First-principles data

compound; symmetry; functional; result
rhombohedral BiISr2; #166; r²SCAN+rVV10; "shortest Sr–Bi bond length 3.29 Å; shortest Sr–I bond length 3.58 Å"
monoclinic MnO12P4; #14; r²SCAN+U; "opposite-spin valence band edge below the VBM 0.01 eV; width of the fully spin-polarized energy window above the CBM 1.12 eV"